Calculated properties

Q: What does DFT (r2SCAN) give for HfAuIn [P6$_{3}$mc, #186]?
A: The net spin moment is 0.0 μB per atom.

Task: estimate the DFT (r2SCAN) result for a (112)-oriented HfTa$_{3}$Si$_{2}$ surface [Cmmm, #65].
Answer: surface energy γ 2.6 J m⁻²

Q: What does DFT (r2SCAN) give for Li$_{2}$AgMn$_{2}$SiTe$_{6}$ [C2, #5]?
A: The largest local moment is 4.29 μ_B, the saturation magnetic polarisation J$_{s}$ is 0.29 T, the absolute spin polarisation at the Fermi level is 100 % and the FM stabilisation energy against the most favourable competing order is 19 meV per magnetic atom.

Task: estimate the DFT (r2SCAN) result for Mo$_{2}$Au$_{2}$CO$_{2}$ [R$\bar{3}$m, #166].
Answer: ρ$_{calc}$ 11.59 g/cm^3, signed distance to the hull of all other phases (positive above) 112 meV atom⁻¹, cohesive energy (E$_{coh}$) 5.32 eV per atom and total density of states (TDOS) at E$_{F}$ 0.17 per eV per atom

Task: estimate the r²SCAN+rVV10 result for Ag$_{2}$MgGeS$_{4}$ [I$\bar{4}$, #82].
Answer: G 14 GPa and Young's modulus 40 GPa

Q: What does DFT (r2SCAN) give for a (10$\bar{1}$)-oriented Ta$_{2}$Co$_{2}$GeSi surface [P2$_{1}$/m, #11] (no spin)?
A: The work function φ is 4.3 eV.

Q: What does DFT (r2SCAN) give for Cs2B3C13 [Cmmm]?
A: The ρ$_{calc}$ is 2.75 g/cm^3, the cohesive energy (E$_{coh}$) is 6.72 eV per atom and the total density of states (TDOS) at E$_{F}$ is 0.152 per eV per atom.

Task: estimate the hybrid DFT (HSE06) result for Ac$_{2}$AlVO$_{6}$ [I4/mmm, #139].
Answer: computed minimum direct band gap 2.65 eV, ρ$_{calc}$ 8.76 g/cm^3 and signed distance to the hull of all other phases (positive above) 6 meV atom⁻¹

Task: estimate the DFT (r2SCAN) result for a neutral missing nitrogen atom in Li$_{2}$MgHf$_{2}$N$_{4}$ [Pm, #6] (N-rich).
Answer: energy of formation 4.3 eV

Task: estimate the r²SCAN+rVV10 result for YNiSi$_{2}$ [Cmcm, #63].
Answer: average volume per atom 16 Å3/atom

Q: What does r²SCAN+U give for K2FeTiO4 [Pca21]?
A: The largest local moment is 3.32 μ_B, the saturation magnetic polarisation J$_{s}$ is 0.00 T and the FM stabilisation energy against the most favourable competing order is -3 meV per magnetic atom.

Q: What does DFT (r2SCAN) give for FeV$_{3}$N$_{4}$ [P6$_{3}$/mmc, #194]?
A: The average volume per atom is 8 Å3/atom.

Q: What does DFT (r2SCAN) give for CaHf$_{4}$N$_{6}$ [C2, #5]?
A: The computed minimum direct band gap is 1.39 eV.

Q: What does DFT (r2SCAN) give for TaNbC [P$\bar{3}$m1, #164]?
A: The bulk modulus B is 253 GPa.

Q: What does DFT (r2SCAN) give for Zn8Se7S [F-43m]?
A: The ρ$_{calc}$ is 5.15 g/cm^3, the signed distance to the hull of all other phases (positive above) is 5 meV atom⁻¹ and the cohesive energy (E$_{coh}$) is 2.89 eV per atom.

Task: estimate the DFT (r2SCAN) result for Ir$_{5}$Si$_{3}$ [Pbam, #55].
Answer: bulk modulus B 252 GPa